Simulation summary

With r2SCAN on r2SCAN+rVV10 geometries, we obtain for a surface Pt atom (bonded to H and 9 Pt; 0.2 Å above the adsorbate-free surface's top heavy atom) beside reacted HCl (split into Cl (on Pt) and H (on Pt)) on pristine platinum (111) substrate (coverage 0.94 per nm²) (remark: other products may be lower) a ground-state Bader charge of Pt of -0.04 e and a Pt Bader charge (core-hole state, incl. hole charge) of -0.03 e.